Computed values

MACE-MPA-0 (machine-learned potential) run on Ba2Ag6In in P-3m1 finished: incompressibility = 37 GPa
PBEsol run on SrSnTeO6 in P312 finished: incompressibility = 95 GPa
MACE-MPA-0 (machine-learned potential) run on Zr4InGeN2 in P-6m2 finished: incompressibility = 146 GPa
PET-OMat-S (machine-learned potential) run on Cu4Ge2S2Te3Se in P1 finished: incompressibility = 56 GPa
r2SCAN run on Pd2AgAuZn in Cmcm finished: incompressibility = 147 GPa
SevenNet-l3i5 (machine-learned potential) run on YPt2Al in R-3m finished: incompressibility = 114 GPa
PBEsol run on MnPt7Ge2 in I4/mmm finished: incompressibility = 216 GPa
SevenNet-0 (machine-learned potential) run on Ba2Pt3Cu in R-3m finished: incompressibility = 91 GPa